We ran PBEsol+U on SbCr2AlO6 (R3) and found that its magnetic moment per atom is 0.60 μB per atom.

We ran PBEsol+SOC on CoPt (P4/nmm) and found that its magnetic moment per atom is 1.01 μB per atom. When CoPt (CuAu type, P4/mmm) is measured, the saturation moment per atom is 1 μB (0 K, ordered state).